Computed values

r2SCAN run on Os4FeGa5 (space group P4/mmm) finished: net magnetic moment μ = 0.2 Bohr magnetons per atom